Computed values

Compound & System & Method & Remark & Result \\
\hline
the gas-phase reaction MnCp(CO)2(PEt3) → MnCp(CO)(PEt3) + CO & - & ωB97M(2)//PBE0-D3(BJ) & this method missed its lab check; the functionals disagree widely; far from the other functionals & BDE at 298 K 320.8 kJ mol⁻¹ \\
gas-phase reaction ZnMeEt → ZnMe + Et & - & CCSD(T)//PBE0-D3(BJ) & the same calculation in ωB97M-V missed its lab check & BDE at 298 K 296.3 kJ mol⁻¹ \\
the gas-phase reaction BMe2(OH) → BMe2 + OH & - & ωB97M(2)//PBE0-D3(BJ) & not checked against measurements & BDE at 298 K 627.2 kJ mol⁻¹ \\
gas-phase reaction Si(NMe2)4 → Si(NMe2)3 + NMe2 & - & r2SCAN-D4//PBE0-D3(BJ) & not checked against measurements & BDE at 298 K 373.0 kJ mol⁻¹ \\
gas-phase reaction ZnCpCl → ZnCp + Cl & - & r2SCAN-D4//PBE0-D3(BJ) & - & BDE at 298 K 421.7 kJ mol⁻¹ \\
gas-phase reaction Si(OMe)3(O2CH) → Si(OMe)3 + O2CH & - & PBE0-D3(BJ) & not checked against measurements & BDE at 298 K 499.9 kJ mol⁻¹; reaction entropy at 298 K and 1 bar 180 J/(mol K) \\
the gas-phase reaction SiH3(OiPr) → SiH3 + OiPr & - & PBE0-D3(BJ) & not checked against measurements & BDE at 298 K 437.3 kJ mol⁻¹; reaction entropy at 298 K and 1 bar 158 J/(mol K) \\
gas-phase reaction Mg(dmp)2 → Mg(dmp) + dmp & dmp: 3-dimethylaminopropyl & ωB97M(2)//PBE0-D3(BJ) & not checked against measurements & BDE at 298 K 323.7 kJ mol⁻¹ \\
gas-phase reaction Ru(CO)4(PEt3) → Ru(CO)3(PEt3) + CO & - & r2SCAN-D4//PBE0-D3(BJ) & this method missed its lab check & BDE at 298 K 160.3 kJ mol⁻¹ \\
gas-phase reaction GaMe2(CH2Ph) → GaMe2 + CH2Ph & - & CCSD(T)//PBE0-D3(BJ) & not checked against measurements & BDE at 298 K 272.1 kJ mol⁻¹ \\
the gas-phase reaction SnCl(OH)3 → Sn(OH)3 + Cl & - & CCSD(T)//PBE0-D3(BJ) & - & BDE at 298 K 365.3 kJ mol⁻¹ \\
the gas-phase reaction TaF4(NH2) → TaF3(NH2) + F & - & CCSD(T)//PBE0-D3(BJ) & - & BDE at 298 K 612.2 kJ mol⁻¹ \\
gas-phase reaction BiF → Bi + F & - & ωB97M-V//PBE0-D3(BJ) & not checked against measurements; spin-orbit coupling is treated only roughly & BDE at 298 K 380.4 kJ mol⁻¹; G(products) − G(reactants) at 298 K and 1 bar 350 kJ mol⁻¹; G(products) − G(reactants) at 500 K and 1 bar 329 kJ mol⁻¹; G(products) − G(reactants) at 700 K and 1 bar 307 kJ mol⁻¹ \\
gas-phase reaction SnMe2(OH)2 → SnMe2(OH) + OH & - & ωB97M-V//PBE0-D3(BJ) & not checked against measurements & BDE at 298 K 396.4 kJ mol⁻¹; G(products) − G(reactants) at 298 K and 1 bar 350 kJ mol⁻¹; G(products) − G(reactants) at 500 K and 1 bar 317 kJ mol⁻¹; G(products) − G(reactants) at 700 K and 1 bar 285 kJ mol⁻¹ \\
gas-phase reaction W(CO)5(PH3) → W(CO)4(PH3) + CO & - & CCSD(T)//PBE0-D3(BJ) & - & BDE at 298 K 183.8 kJ mol⁻¹ \\
the gas-phase reaction AlH2(hmds) → AlH2 + hmds & hmds: bis(trimethylsilyl)amido & PBE0-D3(BJ) & not checked against measurements & BDE at 298 K 447.4 kJ mol⁻¹; reaction entropy at 298 K and 1 bar 188 J/(mol K) \\